{"compound": "SiH(ads) on CoSi2(110) with Co/Si termination", "method": "rev-vdW-DF2", "shortest interfacial Si–Co bond, adsorbate Si to surface Co [angstrom]": 2.57, "shortest bond from adsorbate Si to surface Si [angstrom]": 2.60, "length of the Si–H bond in the adsorbed state [angstrom]": 1.50}
{"compound": "Si2H6 adsorbed on the mixed cobalt/silicon-terminated (100) face of CoSi already covered with 3.4 CH2CHCH2 species per square nanometer", "system": "1.17 nm² of surface per periodic cell", "method": "rev-vdW-DF2", "remark": "the layer rearranges into a higher form than its reference, and a lower one may exist; an adsorbed state may be short-lived; it may split as it lands", "shortest interfacial Si–Co bond, adsorbate Si to surface Co [angstrom]": 2.31, "shortest bond from adsorbate Si to surface Si [angstrom]": 2.60, "shortest interfacial H–Co bond, adsorbate H to surface Co [angstrom]": 1.51, "maximum Si–H bond distance in the adsorbate [angstrom]": 1.76, "silicon–silicon bond length in the adsorbate [angstrom]": 2.46}